Ba2GeSiN4 (Cmc21), (010) surface by r2SCAN meta-GGA => r2SCAN molecular adsorption energy of H2 -0.12 eV
Ru3Ge4As3 (110) (Im-3m, No. 229) by r2SCAN meta-GGA => r2SCAN molecular adsorption energy of H2 -0.46 eV
marcasite-type RuSb2 (101) (Pnnm, No. 58) by r2SCAN meta-GGA => r2SCAN molecular adsorption energy of H2 -0.73 eV
Bi3Mo4O16 (100) (Cc, No. 9) by r2SCAN meta-GGA => r2SCAN molecular adsorption energy of H2 -0.08 eV
La2NiHfO6 (010) (P21/c, No. 14) by r2SCAN meta-GGA => r2SCAN molecular adsorption energy of H2 -0.11 eV
EuRhAsF (001) (P4/nmm, No. 129) by r2SCAN meta-GGA => r2SCAN molecular adsorption energy of H2 -0.12 eV
stage-1 LiC6 (0001) by r2SCAN meta-GGA => r2SCAN molecular adsorption energy of H2 -0.06 eV
La3AlO (100) (Pm-3m, No. 221) by r2SCAN meta-GGA => r2SCAN molecular adsorption energy of H2 -0.21 eV